Calculated properties

crystal; space group; case; theory; remark; result
the aqueous cleavage of the Si-O bond of Si(OH)2F-OSi(OH)3 (a cluster model of SiO2) by OH⁻; -; 1 further explicit water, etchant at 1 mol/L, associative path; r2SCAN-D4/SMD//B3LYP-D4; "this method missed its lab check; the change with temperature is unreliable; with so few waters the separated reactants lie too high, so the etchant seems too reactive"; log10 of the Eyring rate per bond in s⁻¹ (80 °C, 1 mol/L of etchant) 6.4
Si2N2O; Cmc21; O on N's site, charge -2, spin 1/2, about C1 symmetry, nucleus: Si with 1 O at 1.71 Å and 2 N at 1.78 to 1.82 Å, 2.58 Å from the atom with the most spin; DD-PBE0 on HSE06 geometries; "this charge is never the stable one; the isotropic part lacks core polarization"; "isotropic ²⁹Si hyperfine coupling a 133 MHz; axial ²⁹Si hyperfine coupling b (A∥ = a + 2b) -17.1 MHz"
(0001) surface of β-Si3N4 terminated by NH2 (6.0 nm⁻²) and NH (6.0 nm⁻²); -; "etch step (*N)2(*NH)SnF + H2O(g) → (*N)2SnF(OH)···*NH2 (H2O adding across the Sn-N back bond (to *NH); Sn in place of the reacting Si atom), computational cell spanning 1.50 nm² in the surface plane"; HSE06-D3(BJ)//r2SCAN+rVV10 with a ωB97M-V cluster correction; not checked against measurements; "adsorption energy before reaction (negative if bound) -0.46 eV; reaction energy (from the separated reactants to the product) -0.80 eV"
amorphous Ga-Zn-O with Ga:Zn = 2:1; -; "O atom (bonded to 3 Ga; 3.45 Å from the defect) at interstitial H (charge -1; as a hydroxyl; nearest metals Ga at 2.4 Å, Zn at 2.4 Å, Ga at 2.7 Å, Ga at 2.9 Å and Ga at 2.9 Å)"; DFT-r2SCAN; "such values missed their lab check; a learned potential made the glass; metals trap two of the electrons, and in HSE06 such forms are almost never as stable as charge +1; includes a lasting rearrangement of the glass"; "quadrupole coupling C_Q of ¹⁷O 5.49 MHz; field-gradient asymmetry η 0.58"
In-Ga-Zn oxide (amorphous, 5:1:6 metal atomic ratio); -; "In atom (neighbours O at 2.08, 2.12, 2.13, 2.18 and 2.20 Å; nearest metal Zn at 3.04 Å; 4.82 Å from the defect) at an O vacancy (charge +1; the missing O was bonded to 2 In and 2 Zn; nearest metals In at 2.0 Å, Zn at 2.1 Å, In at 2.2 Å, Zn at 2.6 Å and Ga at 3.6 Å)"; DFT-r2SCAN; "not checked against measurements; a learned potential made the glass; this method's Ga and In couplings were 30 to 70% too small in two measured radicals; the isotropic part lacks core polarization; this form is never the stable one in HSE06"; "isotropic ¹¹⁵In hyperfine coupling 29.3 MHz; principal ¹¹⁵In hyperfine value (smallest in size) 28.1 MHz; principal ¹¹⁵In hyperfine value (middle in size) 28.2 MHz; principal ¹¹⁵In hyperfine value (largest in size) 31.6 MHz"
W; Im-3m; free-standing 0.86 nm diameter [111] nanowire, 10 atoms per repeat; PBEsol + non-self-consistent spin-orbit coupling on rescaled r2SCAN geometries; -; density of states at the Fermi level 1.03 states/(eV atom)
wurtzite AlN; P63mc; vacancy of N, charge +2, spin 1/2, about C3v symmetry, nucleus: Al with 4 N at 1.86 to 1.93 Å, 5.1 Å from the atom with the most spin, mean of 3 alike; DD-PBE0 on HSE06 geometries; -; "quadrupole coupling eQVzz/h of ²⁷Al 6.64 MHz; net spin on the atom (in its Voronoi cell) 0.002 electrons"
RhCl(CO)2 + H → Rh(CO)2 + HCl reaction with all species adsorbed on Rh(111); -; -; optB88-vdW//rev-vdW-DF2; this method puts whole depositions too far uphill; reaction energy (each species adsorbed separately) 1.28 eV
CuSe; Cmcm; structure optimized with r2SCAN, axes chosen so that c > b > a; LAK; -; "product ρλ of resistivity and mean free path (constant mean free path, along a) 16.3 ×10⁻¹⁶ Ω m²; product ρλ of resistivity and mean free path (constant mean free path, along b) 18.4 ×10⁻¹⁶ Ω m²; product ρλ of resistivity and mean free path (constant mean free path, along c) 128 ×10⁻¹⁶ Ω m²; product ρλ of resistivity and mean free path (constant mean free path, from the conductivity's mean over directions) 24.3 ×10⁻¹⁶ Ω m²"
decomposition of surface-bound CHCHCHCHCHC to surface-bound CHCHCH and CHCHC on silicon-terminated tetragonal MoSi2(112); -; -; harmonic transition-state theory on r2SCAN+rVV10//rev-vdW-DF2; the same calculation in rev-vdW-DF2 missed its lab check on barriers; "log10 of the forward rate constant in s⁻¹ (200 °C) -2.9; log10 of the forward rate constant in s⁻¹ (300 °C) -0.2; log10 of the forward rate constant in s⁻¹ (400 °C) 1.8; log10 of the backward rate constant in s⁻¹ (300 °C, per site at unit coverages) -1.7"
gas-phase dissociation Ge(CH2SiMe3)Cl3 → GeCl3 + CH2SiMe3; -; -; B2GP-PLYP-D3(BJ)//ωB97X-D3(BJ); not checked against measurements; bond dissociation energy at 0 K 3.47 eV
reaction Mo(acac)* + H* → Mo* + Hacac* on Mo(321); -; Hacac: acetylacetone (enol), acac: acetylacetonate; RPBE//rev-vdW-DF2; "a much lower path may exist; only an estimate, as no saddle converged"; activation barrier from the separately adsorbed reactants 1.82 eV